Simulation summary

Task: estimate the r2SCAN result for Ca2YMg2 in Cmmm.
Answer: interband ε2 (0.5 eV) 74, interband ε2 (0.75 eV) 33, interband ε2 (1 eV) 23, interband ε2 (1.25 eV) 21, interband ε2 (1.5 eV) 16 and interband ε2 (2 eV) 8.7

Task: estimate the r2SCAN shifted to the HSE06 gap result for Hg2ZnS3 in P3m1.
Answer: theoretical onset above band gap 0.03 eV, onset of direct absorption at 10 per μm 2.27 eV, direct absorption at 589 nm 8.6 per μm and efficiency of an ideal solar cell 0.5 μm thick by direct absorption 29.9 %

Q: What does r2SCAN give for Y4ZrRh5 in P4/mmm?
A: The permittivity at 633 nm (ε1) is -3.8 and the permittivity at 633 nm (ε2) is 10.

Task: estimate the r2SCAN result for Y2Au5Zn3 in Cmc2_1.
Answer: states at the Fermi level per eV per atom of its element (Y 4d) 0.88, states at the Fermi level per eV per atom of its element (Au 5d) 0.066 and states at the Fermi level per eV per atom of its element (Zn 3d) 0.007

Task: estimate the r2SCAN result for Na3Ca2PdO6 in C2/m.
Answer: volume 12.5 Å³ per atom

Q: What does r2SCAN give for La2In3Sn3 in Pmmm?
A: The shear modulus is 26.9 GPa, the Young's modulus is 69.8 GPa, the Poisson ratio is 0.30, the density is 7.42 g/cm³, the hydrostatic bulk modulus is 57.3 GPa and the universal anisotropy index is 0.22.

Task: estimate the r2SCAN result for LaCuSnSeS2 in Cmcm.
Answer: nearest neighbours (Cu–S) 2.31 Å, nearest neighbours (Cu–Se) 2.52 Å, nearest neighbours (La–S) 2.88 Å and nearest neighbours (Sn–S) 2.96 Å

Q: What does r2SCAN+U give for VP4O12 in C2/c?
A: The field gradient Vzz (V) is -7.20 ×10²¹ V/m², the field gradient's asymmetry (V) is 0.08, the quadrupole coupling size (V) is 9.05 MHz and the highest NQR line (V) is 1.94 MHz.

Task: estimate the r2SCAN result for SrRuO3 in Cmcm.
Answer: hole mass (along a) 0.74 m_e and hole mass (along c) 21 m_e

Task: estimate the r2SCAN+rVV10 result for MgCdIn2Cl6 in P4mm.
Answer: hole mass (in the ab plane) 1.1 m_e and hole mass (along c) 2.9 m_e

Q: What does r2SCAN give for Mg6IrGa2 in P-62m?
A: The width of hyperbolic range is 0.00 eV and the mean interband ε2 from 800 to 2500 nm is 53.

Task: estimate the r2SCAN+rVV10 result for Ga3PTe3 in Cm.
Answer: shear modulus 28.9 GPa, Young's modulus 71.9 GPa, Poisson ratio 0.24, density 5.40 g/cm³, hydrostatic bulk modulus 46.5 GPa and universal anisotropy index 0.72

Task: estimate the r2SCAN result for LiNiGa in P6_3/mmc.
Answer: field gradient Vzz (Li) 0.14 ×10²¹ V/m², field gradient's asymmetry (Li) 0.00, quadrupole coupling size (Li) 0.131 MHz, highest NQR line (Li) 0.066 MHz, field gradient Vzz (Ni) 2.40 ×10²¹ V/m² and field gradient's asymmetry (Ni) 0.00

Q: What does r2SCAN give for CaIn2As2 in P6_3/mmc?
A: The r2SCAN gap without the coupling is 0.40 eV.

Q: What does r2SCAN+U give for FeTa2O6 in Pbcn?
A: The net magnetic moment is 0.44 μB per atom.

Q: What does r2SCAN give for Ti2Zn2Sn in Cmmm?
A: The states at the Fermi level per eV per atom of its element (Ti 3d) is 0.83, the states at the Fermi level per eV per atom of its element (Zn 3d) is 0.012, the states at the Fermi level per eV per atom of its element (Sn 5s) is 0.011 and the states at the Fermi level per eV per atom of its element (Sn 5p) is 0.077.

Task: estimate the r2SCAN result for Ba5Sr3Ni2 in Ibam.
Answer: formation energy 0.04 eV per atom

Task: estimate the r2SCAN result for SrGa in Cmcm.
Answer: mean Bader charge (Sr) 1.29 e and mean Bader charge (Ga) -1.29 e

Task: estimate the r2SCAN result for Fe2ZnC in R3m.
Answer: states at the Fermi level 0.31 per eV per atom

Q: What does r2SCAN give for LaRhPd2Al4 in R-3m?
A: The states at the Fermi level per eV per atom of its element (La 5d) is 0.79, the states at the Fermi level per eV per atom of its element (La 4f) is 0.12, the states at the Fermi level per eV per atom of its element (Rh 4d) is 0.42, the states at the Fermi level per eV per atom of its element (Pd 4d) is 0.21 and the states at the Fermi level per eV per atom of its element (Al 3p) is 0.28.

Q: What does r2SCAN+rVV10 give for C12H16Br2CuN8 in C2/c?
A: The site moments (Cu) is 0.66 μB.

Task: estimate the r2SCAN+rVV10 result for C2H10CeCl3O3 in P-1.
Answer: electron density of states mass 21 m_e, effective density of conduction states at 300 K 2.4e+21 per cm³, distance to the next conduction band of its spin 0.00 eV, distance to the conduction bottom of the other spin 0.85 eV, hole density of states mass 19 m_e and effective density of valence states at 300 K 2e+21 per cm³

Task: estimate the r2SCAN result for Sc3Cu8 in C2/m.
Answer: states at the Fermi level 0.45 per eV per atom

Q: What does r2SCAN give for SrFePdP in P4/nmm?
A: The net magnetic moment is 0.00 μB per atom.